- ZrSiO4 [I41/amd], F on O's site next to P on Si's site, charge +1, spin 1/2, about Cs symmetry, nucleus: O with 1 Si at 1.65 Å and 2 Zr at 2.18 to 2.25 Å, 2.57 Å from the atom with the most spin: HSE (remark: this charge is never the stable one) local p-channel spin population (PAW-sphere projection) 0.045 electrons
- Ge, N–In complex (N(Ge)–In(Ge)), total magnetic moment 0 μB for q = 0 and 1 μB for q = -1: HISS (remark: depends on the cell's size; such values missed their lab check) lattice relaxation energy in charge state 0, starting from the relaxed structure of charge state -1 0.04 eV, Huang–Rhys factor in charge state 0, starting from the geometry of charge state -1 2.1, effective mode energy in charge state 0, one-dimensional 0/-1 configuration coordinate 17 meV, lattice relaxation energy in charge state -1, starting from the relaxed structure of charge state 0 0.03 eV, Huang–Rhys factor in charge state -1, starting from the geometry of charge state 0 1.9, effective mode energy in charge state -1, one-dimensional 0/-1 configuration coordinate 16 meV
- solid Fe(C14H16) (C14H16 has SMILES CC(CCc1ccc[cH-]1)c1ccc[cH-]1), molecular crystal, space group P21/c, Z = 4 in the primitive cell: rev-vdW-DF2 (remark: this method missed its lab check on differences between like compounds) vibrational zero-point energy of the vapour relative to the solid -3.8 kJ mol⁻¹
- H/Si(001)-(2×1) (fully covered apart from the reacting sites), band of the twist of BH2 bonded to two Si (mixed with the wag of H bonded to B and Si; one mode per cell) at the reacting site after the step B2H6(g) → BH3* + BH3(g) (at the two atoms of one dimer (bare Si and bare Si)), supercell cross-section 2.4 nm²: r2SCAN+rVV10 (remark: not checked against measurements; the product may have lower forms) IR intensity per cell from the dynamic dipole normal to the surface 0.0 km/mol
- Ti₅Si₃ [P6₃/mcm], Ge diffusing by the vacancy mechanism, from substitutional Ge on the Ti sublattice plus an Ti vacancy, the most stable pair having Ge on an Si site: optB86b-vdW on r2SCAN geometries (remark: not checked against measurements; an upper bound; activation energies built on it missed their lab check) energy barrier for migration parallel to [001] 2.37 eV, Em (3D), upper bound 2.65 eV
- amorphous In-Ga-Zn oxide (In:Ga:Zn = 3:2:1), O atom (neighbours Ga at 1.91 Å (which has 4 O), Ga at 2.02 Å (6 O), In at 2.16 Å (4 O), In at 2.29 Å (6 O); 2.45 Å from the defect) at interstitial H (charge -1; as H on metal; nearest metals Ga at 1.7 Å, In at 2.1 Å, In at 2.1 Å, In at 2.9 Å and Ga at 3.2 Å): LAK on r2SCAN geometries (remark: such values missed their lab check; a learned potential made the glass; usually not the lowest form at this charge; the sign means little, as η is near 1) electric quadrupole coupling constant C_Q of the O-17 nucleus 2.15 MHz, quadrupole asymmetry parameter η 0.92
- vacuum-separated HfO₂ (111) slab containing 3 cation layers and constructed from the monoclinic structure (space group P21/c), O → 2 F substitution, 4 per 49 Å² on each side: r2SCAN+rVV10 (remark: not checked against measurements) mean F–cation bond distance, F with 3 cation neighbors, film interior 2.25 Å, Bader charge of interior F coordinated by 3 cations, averaged -0.79 e
- In-Zn-O in the amorphous phase (In:Zn at. ratio 1:3), Zn atom (bonded to 4 O; 3.52 Å from the defect) at an O vacancy (charge +2; the missing O was bonded to 1 In and 3 Zn; nearest metals Zn at 2.1 Å, Zn at 2.1 Å, In at 2.5 Å, Zn at 2.8 Å and In at 3.3 Å): r²SCAN (remark: not checked against measurements; a learned potential made the glass; without the cell's charged background, about 0.2 eV higher per unit of positive charge; with the core hole its sign may differ) initial-state Zn 1s core-level shift (CLS) from the mean Zn binding energy in the defect-free film -0.32 eV, initial-state Zn 1s core-level binding energy shift relative to the same atom in the defect-free structure 0.05 eV
- parallel bilayer of CdI2-type ZnI2 with its upper layer shifted 5/12 of the cell's long diagonal from AbC CaB stacking, bottom-up stacking notation with anions in capitals, the AbC AbC registry lies at 1/3: r2SCAN+rVV10 (remark: not checked against measurements) total energy relative to the AbC AbC-stacked bilayer 7.17 meV per unit cell, vdW gap d_vdW (atomic plane to atomic plane) 3.638 Å
- Ga-Zn-O in the amorphous phase (Ga:Zn at. ratio 1:2), O atom (bonded to 2 Ga and 2 Zn; 3.69 Å from the defect) at interstitial H (charge +1; as a hydroxyl; nearest metals Zn at 2.3 Å, Zn at 2.5 Å, Ga at 2.6 Å, Zn at 2.8 Å and Zn at 2.9 Å): r²SCAN (remark: such values missed their lab check; a learned potential made the glass) electric quadrupole coupling constant C_Q of the O-17 nucleus 1.45 MHz, quadrupole asymmetry parameter η 0.47
- non-crystalline Ga₂O₃, Ga atom (with a share of the trapped electrons; neighbours O at 1.87, 1.89 and 1.96 Å; nearest metal Ga at 2.49 Å; 1.41 Å from the defect) at an O vacancy (charge 0; the missing O was bonded to 2 Ga; nearest metals Ga at 1.4 Å, Ga at 1.6 Å, Ga at 2.7 Å, Ga at 3.6 Å and Ga at 3.6 Å): r²SCAN (remark: a learned potential made the glass) change in s-orbital occupation in the atomic sphere relative to the same atom in the defect-free structure 0.09
- oxygen interstitial in a-InGaZnO₄, at a site where it rests at charge 0 as a peroxide ion, with O bonded to Ga at 1.86 Å, and O bonded to Zn at 2.01 Å, In at 2.15 Å, Fermi level at the conduction band minimum, against ½O2: DD-PBE0 (remark: a learned potential made the glass; not checked against measurements, and a related check on crystals missed; one site in one model; includes a lasting rearrangement of the glass) formation energy of the defect in the -2 charge state -2.26 eV
- HF₂⁻-driven scission of the Hf–O bond of Hf(OH)₃–OTi(OH)₃, a cluster model of doped or mixed HfO₂, in aqueous solution, 3 additional explicit water molecules, 1 M etchant, pathway in which the metal first binds the incoming group: r2SCAN-D4/SMD//B3LYP-D4 (remark: this method missed its lab check; includes the metal's uptake of water; the metal may hold too few waters; forms with a further bridge, which can be much lower, were left out) free energy of the pre-reaction complex with respect to the isolated reactants at 25 °C -68.0 kJ mol⁻¹, ΔG‡(TS2) with respect to the separated reactants for Hf–F bond formation at 25 °C -66.0 kJ mol⁻¹, relative free energy of TS3 (2 H transfers, 25 °C, isolated reactants = 0) -87.8 kJ mol⁻¹
- (101̄0) surface of fluorinated wurtzite-type ZnO, 11.9 F atoms/nm², ligand transfer F* + Al(CH3)3 → CH3* + AlF(CH3)2, which hands CH3 to a top Zn atom (originally bonded to 4 F and 1 O), 1.34 nm^2 surface supercell: HSE06-D3(BJ)//r2SCAN+rVV10 (remark: r2SCAN+rVV10 missed its lab check on barriers; a higher saddle may lie on the way; a lower path may exist; a more strongly bound state lies off this path; the saddle may be that of another motion; the surface is metastable, as it has a lower form) overall energy barrier, desorption included (largest energy rise from any state to any later state) 1.48 eV
- InMe3 adsorbed on fluorinated MgO(111), with 13.1 bridging F per nm², molecular adsorption, coverage 1.09 nm⁻²: r2SCAN+rVV10 Bader net charge on the adsorbed molecule or its fragments 0.02 e, change in vacuum level on adsorption 0.18 eV
- the second intermediate in the aqueous oxidation of the Si-Ge bond of SiH(GeH3)(OH)-GeH3 (a cluster model of SiGe) by H2SO5, 3 further explicit waters, etchant at 1 mol/L, its parts already together, multistep oxidation; at this point: adduct: ωB97M-V/SMD//B3LYP-D4 Wiberg bond index (WBI) for the Si-Ge bond to the departing group 0.96, IAO charge on the central Si atom 0.68 e, net atomic charge of the leaving Ge from IAO population analysis 0.23 e